{"compound": "monoclinic Zr₃O₅Cl₂", "space_group": "C2/m", "method": "DFT (r2SCAN)", "ρ_calc [g cm⁻³]": 4.71, "ΔE vs. competing phases [meV per atom]": 54, "cohesive energy per atom [eV atom⁻¹]": 6.67}
{"compound": "ilmenite lithium niobate", "method": "DFT (r2SCAN)", "calculated direct gap Eg^dir [eV]": 4.42, "experimental value": "LiNbO3 (R3c): smallest direct gap = 3.8 eV (single crystal, optical absorption)"}
{"compound": "Zr5ZnSb3", "space_group": "P63/mcm", "method": "DFT (r2SCAN)", "magnetic moment [μ_B/atom]": 0.00}
{"compound": "Hf3WMo(PO4)6", "space_group": "R3", "system": "neutral W vacancy, W-rich", "method": "r²SCAN+U", "energy of formation [eV]": 1.92}
{"compound": "orthorhombic SrHgS₂", "space_group": "Pnma", "method": "DFT (r2SCAN)", "magnetic moment [μ_B/atom]": 0.00}
{"compound": "triclinic NiMnFeSb₂(PO₄)₆", "space_group": "P1", "method": "r²SCAN+U", "calculated direct gap Eg^dir [eV]": 0.45}
{"compound": "trigonal tungsten trioxide", "space_group": "P3̄c1", "method": "DFT (r2SCAN)", "modulus of rigidity (G) [GPa]": 39, "E [GPa]": 107}
{"compound": "Heusler Ru₂TiSi", "method": "DFT (r2SCAN)", "ρ_calc [g cm⁻³]": 8.73, "ΔE vs. competing phases [meV per atom]": -141, "cohesive energy per atom [eV atom⁻¹]": 6.44}